Simulation summary

Q: What does r2SCAN give for Ni2ZrSb (P6_3/mmc)?
A: The electrons per atom (filled shells, Ni 3d) is 8.9, the band centre from the Fermi level (filled shells, Ni 3d) is -2.07 eV, the electrons per atom (filled shells, Zr 4d) is 3.2, the band centre from the Fermi level (filled shells, Zr 4d) is -2.59 eV, the electrons per atom (filled shells, Sb 5s) is 1.5 and the band centre from the Fermi level (filled shells, Sb 5s) is -10.82 eV.

Q: What does r2SCAN give for RhP (Pnma)?
A: The mean Bader charge (Rh) is 0.02 e and the mean Bader charge (P) is -0.02 e.

Q: What does r2SCAN give for Sc3Ga2Ge3 (I4cm)?
A: The field gradient Vzz (Ga) is 1.90 ×10²¹ V/m², the field gradient's asymmetry (Ga) is 0.42, the quadrupole coupling size (Ga) is 7.86 MHz and the highest NQR line (Ga) is 4.04 MHz.

Task: estimate the r2SCAN shifted to the HSE06 gap result for ZnSe2O5 (C2/c).
Answer: onset of direct absorption at 1 per μm 4.81 eV, theoretical onset above band gap 0.33 eV, onset of direct absorption at 10 per μm 4.88 eV, direct absorption at 589 nm 0.00 per μm and efficiency of an ideal solar cell 0.5 μm thick by direct absorption 0.0 %